Computed values

According to r²SCAN with a full core hole, an O atom (neighbours In at 2.10 Å (which has 6 O), In at 2.12 Å (6 O), In at 2.17 Å (6 O), In at 2.21 Å (5 O)) in amorphous In2O3 (defect-free, quenched sample 1, 1 eV broadening, energy scale calibrated to ZnO's measured peak) (remark: such values missed their lab check; a learned potential made the glass) has an onset of the O K-edge absorption (where the cross-section reaches 0.25 Mb) of 531.97 eV, a centroid of the O K-edge absorption (over 528 to 548 eV) of 538.35 eV, a peak energy of the O K-edge absorption (1st of 2 peaks) of 533.7 eV and a peak energy of the O K-edge absorption (2nd of 2 peaks) of 539.3 eV.
At the r²SCAN with half a core hole level, an O atom (neighbours Ga at 1.87 Å (which has 5 O), Zn at 1.92 Å (4 O), In at 2.04 Å (5 O); 2.71 Å from the defect) at an O vacancy (charge 0; the missing O was bonded to 1 In and 2 Ga; nearest metals In at 1.6 Å, Ga at 1.7 Å, Ga at 2.1 Å, Ga at 3.5 Å and Ga at 3.7 Å) in amorphous In-Ga-Zn oxide (In:Ga:Zn = 1:2:1) (1 eV broadening, energy scale calibrated to ZnO's measured peak) (remark: such values missed their lab check; a learned potential made the glass) shows an onset of the O K-edge absorption (where the cross-section reaches 0.25 Mb) of 531.55 eV, a centroid of the O K-edge absorption (over 528 to 548 eV) of 539.14 eV, a peak energy of the O K-edge absorption (1st of 3 peaks) of 533.7 eV, a peak energy of the O K-edge absorption (2nd of 3 peaks) of 539.8 eV and a peak energy of the O K-edge absorption (3rd of 3 peaks) of 546.0 eV.
According to LAK with a full core hole on r²SCAN geometries, an O atom (neighbours In at 2.09 Å (which has 5 O), In at 2.14 Å (5 O), In at 2.22 Å (5 O), In at 2.32 Å (5 O); 2.66 Å from the defect) at an O vacancy (charge +2; the missing O was bonded to 3 In; nearest metals In at 2.3 Å, In at 2.5 Å, In at 2.7 Å, Ga at 3.2 Å and Ga at 3.6 Å) in low-density amorphous structure of InGaZnO$_{4}$ at 4.75 grams per cubic centimetre (broadening width 1 eV, energies corrected to reproduce the experimental peak in ZnO) (remark: such values missed their lab check; a learned potential made the glass) has an onset of the O K-edge absorption (where the cross-section reaches 0.25 Mb) of 531.31 eV, a centroid of the O K-edge absorption (over 528 to 548 eV) of 538.23 eV, a peak energy of the O K-edge absorption (1st of 2 peaks) of 532.4 eV and a peak energy of the O K-edge absorption (2nd of 2 peaks) of 538.6 eV.
According to r²SCAN with a full core hole, an O atom (neighbours Ga at 1.89 Å (which has 4 O), Ga at 1.91 Å (4 O), In at 2.40 Å (5 O)) in amorphous In-Ga-O with In:Ga = 1:1 (defect-free, quenched sample 1, rearranged to a lower-energy structure, broadened by 1 eV, energy axis aligned to the experimental ZnO peak) (remark: such values missed their lab check; a learned potential made the glass) has an onset of the O K-edge absorption (where the cross-section reaches 0.25 Mb) of 532.16 eV, a centroid of the O K-edge absorption (over 528 to 548 eV) of 538.46 eV, a peak energy of the O K-edge absorption (1st of 3 peaks) of 533.8 eV, a peak energy of the O K-edge absorption (2nd of 3 peaks) of 536.9 eV and a peak energy of the O K-edge absorption (3rd of 3 peaks) of 539.2 eV.
At the r²SCAN with a full core hole level, an O atom (neighbours Zn at 1.87 Å (which has 4 O), Zn at 1.94 Å (5 O), Zn at 2.03 Å (6 O), Ga at 2.04 Å (5 O)) in non-crystalline In–Ga–Zn oxide with [In]:[Ga]:[Zn] = 1:1:4 (quenched sample no. 3, free of defects, convolved with a 1 eV broadening function, energies calibrated on the observed peak of ZnO) (remark: such values missed their lab check; a learned potential made the glass) shows an onset of the O K-edge absorption (where the cross-section reaches 0.25 Mb) of 532.24 eV, a centroid of the O K-edge absorption (over 528 to 548 eV) of 538.89 eV, a peak energy of the O K-edge absorption (1st of 4 peaks) of 534.7 eV, a peak energy of the O K-edge absorption (2nd of 4 peaks) of 537.2 eV, a peak energy of the O K-edge absorption (3rd of 4 peaks) of 540.8 eV and a peak energy of the O K-edge absorption (4th of 4 peaks) of 543.7 eV.
At the LAK with a full core hole on r²SCAN geometries level, an O atom (neighbours Ga at 1.87 Å (which has 4 O), Ga at 1.88 Å (4 O), Ga at 2.04 Å (5 O)) in non-crystalline In–Ga–Zn oxide with [In]:[Ga]:[Zn] = 1:3:2 (quenched sample no. 2, free of defects, convolved with a 1 eV broadening function, energies calibrated on the observed peak of ZnO) (remark: such values missed their lab check; a learned potential made the glass) shows an onset of the O K-edge absorption (where the cross-section reaches 0.25 Mb) of 532.88 eV, a centroid of the O K-edge absorption (over 528 to 548 eV) of 538.43 eV, a peak energy of the O K-edge absorption (1st of 2 peaks) of 534.9 eV and a peak energy of the O K-edge absorption (2nd of 2 peaks) of 543.3 eV.
At the r²SCAN with half a core hole level, an O atom (neighbours Ga at 1.78 Å (which has 3 O), Zn at 1.96 Å (4 O), Zn at 2.02 Å (4 O); 3.41 Å from the defect) at an O vacancy (charge +2; the missing O was bonded to 1 In, 1 Ga and 2 Zn; nearest metals Zn at 2.4 Å, In at 2.5 Å, Zn at 2.7 Å, Zn at 2.9 Å and Ga at 3.0 Å) in non-crystalline In–Ga–Zn oxide with [In]:[Ga]:[Zn] = 1:1:2 (broadening width 1 eV, energies corrected to reproduce the experimental peak in ZnO) (remark: such values missed their lab check; a learned potential made the glass; includes a lasting rearrangement of the glass) shows an onset of the O K-edge absorption (where the cross-section reaches 0.25 Mb) of 531.49 eV, a centroid of the O K-edge absorption (over 528 to 548 eV) of 538.71 eV, a peak energy of the O K-edge absorption (1st of 3 peaks) of 533.0 eV, a peak energy of the O K-edge absorption (2nd of 3 peaks) of 538.6 eV and a peak energy of the O K-edge absorption (3rd of 3 peaks) of 540.3 eV.
According to r²SCAN with half a core hole, an O atom (neighbours Zn at 2.06 Å (which has 4 O), In at 2.14 Å (6 O), In at 2.15 Å (6 O), In at 2.20 Å (5 O)) in amorphous In-Ga-Zn oxide (In:Ga:Zn = 4:2:3) (defect-free, quenched sample 1, 1 eV broadening, energy scale calibrated to ZnO's measured peak) (remark: such values missed their lab check; a learned potential made the glass) has an onset of the O K-edge absorption (where the cross-section reaches 0.25 Mb) of 531.44 eV, a centroid of the O K-edge absorption (over 528 to 548 eV) of 538.61 eV, a peak energy of the O K-edge absorption (1st of 5 peaks) of 533.4 eV, a peak energy of the O K-edge absorption (2nd of 5 peaks) of 536.0 eV, a peak energy of the O K-edge absorption (3rd of 5 peaks) of 538.2 eV and a peak energy of the O K-edge absorption (4th of 5 peaks) of 540.8 eV.
At the r²SCAN with a full core hole level, an O atom (neighbours Ga at 1.82 Å (which has 4 O), Ga at 1.83 Å (4 O), Ga at 1.85 Å (4 O)) in amorphous-phase Ga$_{2}$O$_{3}$ (quenched sample no. 3, free of defects, convolved with a 1 eV broadening function, energies calibrated on the observed peak of ZnO) (remark: such values missed their lab check; a learned potential made the glass) shows an onset of the O K-edge absorption (where the cross-section reaches 0.25 Mb) of 533.82 eV, a centroid of the O K-edge absorption (over 528 to 548 eV) of 539.17 eV and a peak energy of the O K-edge absorption (the only peak) of 538.7 eV.
According to r²SCAN with half a core hole, the mean spectrum of 32 random O atoms in amorphous In-Ga-O with In:Ga = 3:1 (1 eV-broadened spectrum of the pristine material, energy-calibrated to the exp. ZnO peak) (remark: such values missed their lab check; a learned potential made the glass) has an onset of the O K-edge absorption (where the cross-section reaches 0.25 Mb) of 531.68 eV, a centroid of the O K-edge absorption (over 528 to 548 eV) of 538.56 eV, a peak energy of the O K-edge absorption (1st of 2 peaks) of 533.8 eV and a peak energy of the O K-edge absorption (2nd of 2 peaks) of 538.2 eV.
According to r²SCAN with a full core hole, an O atom (neighbours Zn at 1.96 Å (which has 4 O), Zn at 1.99 Å (4 O), In at 2.05 Å (5 O); 3.53 Å from the defect) at an O vacancy (charge 0; the missing O was bonded to 2 In and 1 Ga; nearest metals Ga at 1.5 Å, In at 1.8 Å, Zn at 3.2 Å, In at 3.3 Å and Zn at 3.4 Å) in non-crystalline In–Ga–Zn oxide with [In]:[Ga]:[Zn] = 5:1:6 (broadening width 1 eV, energies corrected to reproduce the experimental peak in ZnO) (remark: such values missed their lab check; a learned potential made the glass; includes a lasting rearrangement of the glass) has an onset of the O K-edge absorption (where the cross-section reaches 0.25 Mb) of 531.09 eV, a centroid of the O K-edge absorption (over 528 to 548 eV) of 538.32 eV, a peak energy of the O K-edge absorption (1st of 4 peaks) of 533.7 eV, a peak energy of the O K-edge absorption (2nd of 4 peaks) of 535.5 eV, a peak energy of the O K-edge absorption (3rd of 4 peaks) of 539.9 eV and a peak energy of the O K-edge absorption (4th of 4 peaks) of 544.8 eV.
According to LAK with a full core hole on r²SCAN geometries, an O atom (neighbours In at 2.09 Å (which has 5 O), In at 2.11 Å (5 O), In at 2.15 Å (5 O); 1.93 Å from the defect) at an O vacancy (charge +2; the missing O was bonded to 4 In; nearest metals In at 2.1 Å, In at 2.4 Å, In at 2.5 Å, In at 2.6 Å and Zn at 3.7 Å) in non-crystalline In–Ga–Zn oxide with [In]:[Ga]:[Zn] = 5:1:3 (broadening width 1 eV, energies corrected to reproduce the experimental peak in ZnO) (remark: such values missed their lab check; a learned potential made the glass) has an onset of the O K-edge absorption (where the cross-section reaches 0.25 Mb) of 530.99 eV, a centroid of the O K-edge absorption (over 528 to 548 eV) of 538.17 eV, a peak energy of the O K-edge absorption (1st of 3 peaks) of 532.8 eV, a peak energy of the O K-edge absorption (2nd of 3 peaks) of 536.2 eV and a peak energy of the O K-edge absorption (3rd of 3 peaks) of 540.7 eV.
At the LAK with a full core hole on r²SCAN geometries level, an O atom (of a hydroxyl; neighbours Ga at 2.04 Å (which has 5 O), Ga at 2.07 Å (5 O), Zn at 2.13 Å (5 O); H at 0.974 Å; 0.97 Å from the defect) at interstitial H (charge +1; as a hydroxyl; nearest metals Ga at 2.3 Å, Zn at 2.4 Å, Ga at 2.5 Å, Ga at 2.9 Å and In at 3.3 Å) in non-crystalline In–Ga–Zn oxide with [In]:[Ga]:[Zn] = 2:1:2 (broadening width 1 eV, energies corrected to reproduce the experimental peak in ZnO) (remark: such values missed their lab check; a learned potential made the glass; includes a lasting rearrangement of the glass) shows an onset of the O K-edge absorption (where the cross-section reaches 0.25 Mb) of 534.13 eV, a centroid of the O K-edge absorption (over 528 to 548 eV) of 539.58 eV, a peak energy of the O K-edge absorption (1st of 3 peaks) of 536.2 eV, a peak energy of the O K-edge absorption (2nd of 3 peaks) of 540.5 eV and a peak energy of the O K-edge absorption (3rd of 3 peaks) of 544.5 eV.
According to r²SCAN with half a core hole, an O atom (neighbours Zn at 2.00 Å (which has 4 O), Zn at 2.01 Å (5 O), In at 2.17 Å (5 O), Zn at 2.20 Å (5 O)) in amorphous In-Zn-O with In:Zn = 1:3 (quenched sample no. 2, free of defects, convolved with a 1 eV broadening function, energies calibrated on the observed peak of ZnO) (remark: such values missed their lab check; a learned potential made the glass) has an onset of the O K-edge absorption (where the cross-section reaches 0.25 Mb) of 531.24 eV, a centroid of the O K-edge absorption (over 528 to 548 eV) of 538.29 eV, a peak energy of the O K-edge absorption (1st of 3 peaks) of 533.8 eV, a peak energy of the O K-edge absorption (2nd of 3 peaks) of 536.5 eV and a peak energy of the O K-edge absorption (3rd of 3 peaks) of 546.8 eV.
According to r²SCAN with a full core hole, an O atom (neighbours Ga at 1.84 Å (which has 3 O), In at 2.13 Å (6 O), In at 2.15 Å (6 O); 3.07 Å from the defect) at an O vacancy (charge 0; the missing O was bonded to 1 In, 1 Ga and 1 Zn; nearest metals Zn at 1.5 Å, Ga at 1.7 Å, In at 2.1 Å, Ga at 2.9 Å and Zn at 3.5 Å) in non-crystalline In–Ga–Zn oxide with [In]:[Ga]:[Zn] = 2:1:1 (broadening width 1 eV, energies corrected to reproduce the experimental peak in ZnO) (remark: such values missed their lab check; a learned potential made the glass) has an onset of the O K-edge absorption (where the cross-section reaches 0.25 Mb) of 531.52 eV, a centroid of the O K-edge absorption (over 528 to 548 eV) of 538.73 eV, a peak energy of the O K-edge absorption (1st of 4 peaks) of 533.2 eV, a peak energy of the O K-edge absorption (2nd of 4 peaks) of 536.1 eV, a peak energy of the O K-edge absorption (3rd of 4 peaks) of 538.9 eV and a peak energy of the O K-edge absorption (4th of 4 peaks) of 545.4 eV.
At the r²SCAN with half a core hole level, an O atom (neighbours Zn at 1.90 Å (which has 4 O), In at 2.03 Å (6 O), In at 2.05 Å (6 O)) in non-crystalline In–Ga–Zn oxide with [In]:[Ga]:[Zn] = 3:1:2 (defect-free, quenched sample 4, rearranged to a lower-energy structure, broadened by 1 eV, energy axis aligned to the experimental ZnO peak) (remark: such values missed their lab check; a learned potential made the glass) shows an onset of the O K-edge absorption (where the cross-section reaches 0.25 Mb) of 531.51 eV, a centroid of the O K-edge absorption (over 528 to 548 eV) of 538.56 eV, a peak energy of the O K-edge absorption (1st of 2 peaks) of 533.2 eV and a peak energy of the O K-edge absorption (2nd of 2 peaks) of 539.4 eV.